Computed values

DFT-PBEsol predicts that TiPdGe in P6₃/mmc, hexagonal has a ρ0 × λ (∥ c) of 4.323 10⁻¹⁶ Ω m², a Poisson's ratio (Hill) of 0.348, an aggregate compressional wave velocity VP of 5.326 km/s, a polycrystalline transverse sound velocity of 2.571 km/s and a Debye temperature derived from elastic moduli of 349.2 K. DFT-PBEsol gives BaPt2Al2 in I4/mmm a ρ0 × λ (∥ c) of 21.57 10⁻¹⁶ Ω m². DFT-r2SCAN predicts that Ag₂In₂SnSb in P4̄m2, tetragonal has a ρ0 × λ (∥ c) of 13.46 10⁻¹⁶ Ω m². DFT-PBEsol predicts that ZrNi₂Si₂ in I4/mmm, tetragonal has a ρ0 × λ (∥ c) of 7.108 10⁻¹⁶ Ω m². DFT-PBEsol gives Sc₂ZrAg₃ in P4/mmm, tetragonal (same cell size and shape as Sc₂ZrPd₃) a ρ0 × λ (∥ c) of 12.03 10⁻¹⁶ Ω m². DFT-r2SCAN predicts that ordered CuIn₀.₅Ga₀.₅ in P4/mmm, tetragonal has a ρ0 × λ (∥ c) of 11.22 10⁻¹⁶ Ω m². DFT-r2SCAN predicts that NbRuMo₄ in P3m1, trigonal has a ρ0 × λ (∥ c) of 10.15 10⁻¹⁶ Ω m². DFT-PBEsol predicts that NiGeSb in R3̄m, rhombohedral (same cell size and shape as NiSnSb) has a ρ0 × λ (∥ c) of 9.650 10⁻¹⁶ Ω m².